First-principles data

We ran r2SCAN + Landauer transport on ruthenium occupying aluminum sites at a Σ7 (321)/[-111] symmetrical tilt boundary in NiAl with the CsCl structure (solute coverage 3.26 atoms/nm²) (remark: this method missed its lab check on pure metals' clean boundaries; may not be converged) and found that its specific resistance added to the clean boundary's is 0.333 fΩ m², its specific resistance is 1.07 fΩ m², its mean electron reflection probability is 52.9 % and its Landauer conductance per area is 0.4932 ×10¹⁵ S/m². We ran PBEsol+SOC + Landauer transport on the fcc Ir Σ9 (221)[1-10] symmetrical tilt grain boundary containing Ru (occupying Ir lattice sites, 1.13 solutes per nm²) (remark: the same calculation in r2SCAN missed its lab check on pure metals' clean boundaries; may not be converged) and found that its specific resistance added to the clean boundary's is 0.009 fΩ m², its specific resistance is 0.681 fΩ m², its mean electron reflection probability is 56.1 % and its Landauer conductance per area is 0.8229 ×10¹⁵ S/m². We ran PBEsol+SOC + Landauer transport on N at the Σ19 (116)[1-10] symmetric tilt grain boundary in bcc W (interstitial, 3.23 solute atoms per nm²) (remark: the same calculation in r2SCAN missed its lab check on pure metals' clean boundaries; the functionals differ widely on the added resistance; may not be converged) and found that its specific resistance added to the clean boundary's is -0.19 fΩ m², its specific resistance is 1.23 fΩ m², its mean electron reflection probability is 50.0 % and its Landauer conductance per area is 0.4058 ×10¹⁵ S/m². When Mo substituting for Sc at the Σ5 (310)[001] symmetric tilt grain boundary in L12 Al3Sc (solute coverage 1.89 atoms/nm²) is calculated with LAK + Landauer transport (remark: the same calculation in r2SCAN missed its lab check on pure metals' clean boundaries; may not be converged), the specific resistance added to the clean boundary's is 0.23 fΩ m², the specific resistance is 2.04 fΩ m², the mean electron reflection probability is 54.0 % and the Landauer conductance per area is 0.2651 ×10¹⁵ S/m². We ran PBEsol + Landauer transport on W at the Σ9 (221)[1-10] symmetric tilt grain boundary in bcc Mo (substituting for Mo, 1.12 solute atoms per nm²) (remark: the same calculation in r2SCAN missed its lab check on pure metals' clean boundaries; the solute hardly binds there; the solute's site lies off the boundary plane; may not be converged) and found that its specific resistance added to the clean boundary's is 0.003 fΩ m², its specific resistance is 0.849 fΩ m², its mean electron reflection probability is 51.3 % and its Landauer conductance per area is 0.6038 ×10¹⁵ S/m². When Mg at the (11-24)[1-100] symmetric tilt grain boundary in hcp Ru (occupying Ru lattice sites, 3.1 solutes per nm²) is calculated with LAK + Landauer transport (remark: the same calculation in r2SCAN missed its lab check on pure metals' clean boundaries; may not be converged), the specific resistance added to the clean boundary's is -0.019 fΩ m², the specific resistance is 0.730 fΩ m², the mean electron reflection probability is 56.3 % and the Landauer conductance per area is 0.7715 ×10¹⁵ S/m². When Mo segregated at the fcc Cu Σ5 (210)[001] symmetric tilt GB (occupying Cu lattice sites, 3.5 solutes per nm²) is calculated with r2SCAN + Landauer transport (remark: this method missed its lab check on pure metals' clean boundaries; what a magnetic solute adds depends strongly on the functional; the functionals differ on the solute's moment; may not be converged), the specific resistance added to the clean boundary's is 0.596 fΩ m², the specific resistance is 0.737 fΩ m², the mean electron reflection probability is 46.0 % and the Landauer conductance per area is 0.6246 ×10¹⁵ S/m². We ran LAK + Landauer transport on P substituting for Cu at the Σ5 (310)[001] symmetric tilt grain boundary in θ-CuAl2 (solute coverage 2.2 atoms/nm²) (remark: the same calculation in r2SCAN missed its lab check on pure metals' clean boundaries; may include another fault beside the boundary; may not be converged) and found that its specific resistance added to the clean boundary's is 0.23 fΩ m², its specific resistance is 0.754 fΩ m², its mean electron reflection probability is 40.6 % and its Landauer conductance per area is 0.5386 ×10¹⁵ S/m².